DFT results

Compound, Functional, "Shortest C-Ru distance (adsorbate C, surface Ru) [angstrom]", "r_max(C–C), adsorbate-internal bonds [angstrom]"
cyclo[CH2CH2CH2CHCHCH](ads) on Ru(10-15), rev-vdW-DF2, 2.14, 1.53